Calculated properties

Bi3B5O12 (Pnma, No. 62)
functional: r2SCAN+rVV10
layer ionisation energy: 8.26 eV
layer electron affinity: 4.12 eV
layer thickness between outermost nuclei: 9.93 Å
layer spacing in the crystal: 9.22 Å
shortest contact between layers: 2.75 Å

Tl2PbS2 (P-3m1, No. 164)
functional: r2SCAN+rVV10
layer ionisation energy: 4.28 eV
layer electron affinity: 3.15 eV
layer thickness between outermost nuclei: 6.89 Å
layer strain when freed: -0.8 %
layer spacing in the crystal: 9.60 Å
shortest contact between layers: 3.68 Å

Sn2VI6 (C2/m, No. 12)
functional: r2SCAN+U+rVV10
layer ionisation energy: 5.64 eV
layer electron affinity: 3.28 eV
layer net moment: 3 μB per formula unit
layer thickness between outermost nuclei: 3.90 Å
layer strain when freed: 0.0 %
layer spacing in the crystal: 7.03 Å

EuUI6 (C2/c, No. 15)
functional: r2SCAN+rVV10
layer ionisation energy: 5.37 eV
layer electron affinity: 5.26 eV
layer net moment: 9 μB per formula unit
layer thickness between outermost nuclei: 3.60 Å
layer spacing in the crystal: 7.01 Å
shortest contact between layers: 4.24 Å

CH6CaN2O10Re2 (P-1, No. 2)
functional: r2SCAN+rVV10
layer ionisation energy: 7.54 eV
layer electron affinity: 3.27 eV
layer thickness between outermost nuclei: 8.66 Å
layer spacing in the crystal: 8.26 Å
shortest contact between layers: 1.95 Å

VSbSe4 (C2/m, No. 12)
functional: r2SCAN+rVV10
layer ionisation energy: 5.93 eV
layer electron affinity: 5.43 eV
layer thickness between outermost nuclei: 3.08 Å
layer spacing in the crystal: 6.10 Å
shortest contact between layers: 3.67 Å

tin(IV) sulfide (SnS2) (R-3m, No. 166)
functional: r2SCAN+rVV10
layer ionisation energy: 7.11 eV
layer electron affinity: 5.16 eV
layer thickness between outermost nuclei: 2.93 Å
layer strain when freed: -0.2 %
layer spacing in the crystal: 5.99 Å
shortest contact between layers: 3.69 Å

BiUS4 (P2/m, No. 10)
functional: r2SCAN+rVV10
layer ionisation energy: 6.54 eV
layer electron affinity: 5.40 eV
layer thickness between outermost nuclei: 2.88 Å
layer strain when freed: 0.0 %
layer spacing in the crystal: 5.80 Å
shortest contact between layers: 3.61 Å

Cs2ThBr8 (C2/m, No. 12)
functional: r2SCAN+rVV10
layer ionisation energy: 7.32 eV
layer electron affinity: 4.64 eV
layer thickness between outermost nuclei: 3.85 Å
layer spacing in the crystal: 5.50 Å
shortest contact between layers: 3.75 Å

Na2IrH7 (C2/c, No. 15)
functional: r2SCAN+rVV10
layer ionisation energy: 5.71 eV
layer electron affinity: 0.58 eV
layer thickness between outermost nuclei: 2.77 Å
layer spacing in the crystal: 4.72 Å
shortest contact between layers: 2.64 Å

BiInSn2S5 (Cmc21)
functional: r2SCAN+rVV10
layer ionisation energy: 5.57 eV
layer electron affinity: 3.73 eV
layer thickness between outermost nuclei: 12.23 Å
layer spacing in the crystal: 8.82 Å
shortest contact between layers: 3.36 Å

Tl2TeF (C2/m, No. 12)
functional: r2SCAN+rVV10
layer ionisation energy: 4.52 eV
layer electron affinity: 2.68 eV
layer thickness between outermost nuclei: 3.51 Å
layer spacing in the crystal: 5.70 Å
shortest contact between layers: 3.26 Å

bismuth diselenide (BiSe2) (C2/m, No. 12)
functional: r2SCAN+rVV10
layer ionisation energy: 5.62 eV
layer electron affinity: 4.16 eV
layer thickness between outermost nuclei: 3.35 Å
layer spacing in the crystal: 4.79 Å
shortest contact between layers: 3.41 Å

HgSeCl (P-1, No. 2)
functional: r2SCAN+rVV10
layer ionisation energy: 5.35 eV
layer electron affinity: 3.93 eV
layer thickness between outermost nuclei: 3.31 Å
layer spacing in the crystal: 5.48 Å
shortest contact between layers: 3.25 Å

NaGa2PaCl8 (P2/m, No. 10)
functional: r2SCAN+rVV10
layer ionisation energy: 6.35 eV
layer electron affinity: 5.33 eV
layer thickness between outermost nuclei: 3.13 Å
layer spacing in the crystal: 4.86 Å
shortest contact between layers: 3.21 Å

ordered W0.5Mo0.5S2 (Amm2, No. 38)
functional: r2SCAN+rVV10
layer ionisation energy: 6.07 eV
layer electron affinity: 4.23 eV
layer thickness between outermost nuclei: 3.12 Å
layer spacing in the crystal: 6.32 Å
shortest contact between layers: 3.58 Å